Simulation summary

## cubic InBTeF4 [F-43m]
r2SCAN+SOC results
remark: doubtful
density of states within about 0.2 eV of the Fermi energy: 0.077 states/eV per atom

## Nb2WCN2 [P3m1], (11-20) surface, 5.9 Å film
PBE results
vacuum work function: 4.18 eV